According to DFT-PBEsol, calcium on the indium site in zincblende InAs in F-43m (charge -1) has a distance from Ca to As (the 4 nearest As) of 2.77 Å. At the DFT-HSE06 level, calcium on the gallium site in cubic GaAs (charge -1) (remark: from a small supercell, whose images affect the defect strongly) shows a distance from Ca to As (the 4 nearest As) of 2.72 Å and a stretching force constant between Ca and As (the 4 nearest As) of 6.2 eV/Å².